First-principles data

When an O self-interstitial complexed with Hf on the In site in monoclinic ZnGaInO<sub>4</sub> (space group P2/m, No. 10) (Ga and Zn ordered in rows, charge 0, spin 1/2, on the In site with 6 O at a mean 2.19 Å, about Cs symmetry, nucleus: Zn with 6 O at 2.02 to 2.26 Å, 2.07 Å from the atom with the most spin) is calculated with HSE06 (remark: this charge is never the stable one; the isotropic part lacks core polarization), the ⁶⁷Zn principal hyperfine coupling constant (smallest in magnitude) is -21.6 MHz, the principal component of A(⁶⁷Zn) with the second-largest absolute value is -23.2 MHz and the principal component of A(⁶⁷Zn) with the largest absolute value is -24.3 MHz. When Pt on the Zn site in B4 ZnO (charge +1, spin 1/2, about Cs symmetry, nucleus: Zn with 4 O at 1.95 to 2.03 Å, 3.07 Å from the atom with the most spin) is calculated with HSE06 (remark: rough, as it's sensitive to the k-mesh; the isotropic part lacks core polarization), the ⁶⁷Zn principal hyperfine coupling constant (smallest in magnitude) is -4.87 MHz, the principal component of A(⁶⁷Zn) with the second-largest absolute value is -5.20 MHz and the principal component of A(⁶⁷Zn) with the largest absolute value is -5.51 MHz.